Computed values

* AlSe [C2/m], neutral Al vacancy, 36-atom cell, Se-rich: vdW-DF-C09 (remark: doubtful: it includes the strain energy of another functional's geometry) formation energy 0.77 eV
* ordered W0.25Mo0.75N [#164], neutral N-site vacancy (next to 6 Mo), relative to the pure elements, supercell of 32 atoms: PET-OMAD-S (machine-learned potential) formation energy 1.60 eV
* Ti5ZrN6 [#164], neutral N-site vacancy (site 1 of 3), relative to the pure elements, supercell of 48 atoms: DFT-PBEsol formation energy 3.12 eV
* ordered Ge0.5Si2.5N4 [#6], neutral N-site vacancy (site 3 of 8), relative to the pure elements, supercell of 28 atoms: DFT-PBE (remark: doubtful: it includes the strain energy of another functional's geometry) formation energy 4.00 eV